First-principles data

| Formula | System | Theory | Remark | Quadrupole coupling C_Q of ¹¹⁵In [MHz] |
|---|---|---|---|---|
| a-InZnO (In:Zn = 2:1) | In atom (bonded to 5 O; 3.85 Å from the defect) at interstitial H (charge +1; as a hydroxyl; nearest metals In at 2.6 Å, In at 2.6 Å, In at 2.6 Å, In at 2.7 Å and Zn at 2.8 Å) | HSE06 on r2SCAN geometries | such values missed their lab check, which had only other elements; a learned potential made the glass; includes a lasting rearrangement of the glass | 198 |